Calculated properties

* Ru(cyclo[C(CHCH3)CHCHCHCH]) adsorbed on Al-terminated RuAl(100) precovered with 7.4 Al per nm², surface cell area 1.07 nm²: r2SCAN+rVV10//rev-vdW-DF2 (remark: the same calculation in rev-vdW-DF2 missed its lab check on clean surfaces) formation energy (against Ru(s), CH4(g) and H2(g)) 5.98 eV, change in adsorption energy from the clean surface (positive if weaker) -1.78 eV
* initially bare AlN(10-10), after adsorbing 9.7 HF per nm², 0.93 nm² cell: r2SCAN+rVV10 (remark: a rebuilt layer, which a real surface needn't reach; from a provisional projection) mean H-N ICOHP (added H bonded to 1 N) -8.80 eV, mean H-N bond order ICOBI (added H bonded to 1 N) 0.84
* subsurface H interstitial in Nb(110), H areal density 1.6 nm⁻², energetically preferred site in the top 2.15 Å of the solid: r2SCAN+rVV10 on rescaled rev-vdW-DF2 geometries (remark: the same calculation in rev-vdW-DF2 missed its lab check on pure metals) absorption energy (H taken from gaseous ½ H2, negative if exothermic) -0.35 eV, energy relative to H on the surface 0.70 eV
* monoclinic HfZrO4 (No. 7), N_{O}-V_{O} complex, atomically ordered alloy, global-minimum geometry for each charge state q: r²SCAN (remark: not checked against measurements) lowest principal value of the elastic dipole (positive if it expands the crystal) (charge -1, Fermi level at the valence band top) -1.7 eV, middle principal value of the elastic dipole (positive if it expands the crystal) (charge -1, Fermi level at the valence band top) 0.1 eV, highest principal value of the elastic dipole (positive if it expands the crystal) (charge -1, Fermi level at the valence band top) 4.4 eV
* clean (111) surface of aluminum, N atom (bonded to 2 H and C, and to Al of the surface) of intact adsorbed aniline, coverage = 0.91/nm2: PBEsol ΔSCF on r2SCAN+rVV10 geometries (remark: its lab check passed, but had no case like this) core-level N 1s binding energy (from the Fermi level, calibrated to one measured line) 400.79 eV
* amorphous In-Ga-Zn oxide (In:Ga:Zn = 1:1:2), O atom (bonded to 1 In, 1 Ga and 2 Zn; 2.80 Å from the defect) at an O vacancy holding one H (charge -1; as H on metal; the missing O was bonded to 2 Ga and 1 Zn; nearest metals Ga at 1.6 Å, Zn at 2.0 Å, In at 3.0 Å, Zn at 3.2 Å and Zn at 3.4 Å): r²SCAN (remark: not checked against measurements; a learned potential made the glass; it may ionize in a larger cell; metals trap two of the electrons, and in HSE06 such forms are almost never as stable as charge +1; includes a lasting rearrangement of the glass; without the cell's charged background, about 0.2 eV higher per unit of positive charge; with the core hole its sign may differ) initial-state O 1s binding-energy shift (relative to its element's mean in the defect-free film) 0.17 eV, initial-state O 1s binding-energy shift (relative to the same atom without the defect) -0.09 eV
* the gas-phase reaction VCl3(SH) → VCl3 + SH: CCSD(T)//PBE0-D3(BJ) (remark: not checked against measurements; the program warned about an electronic state) bond dissociation enthalpy at 298 K 245.1 kJ/mol
* splitting of CH2C(O)NC* into co-products CH2CO* and CN* on the (111) face of nickel: rev-vdW-DF2 N-C distance in the transition state (breaking bond) 1.97 Å, magnitude of the transition state's imaginary frequency (rigid slab) 301 cm-1, net Bader charge on the adsorbate in the transition state -0.83 e, zero-point correction to the forward barrier -0.11 eV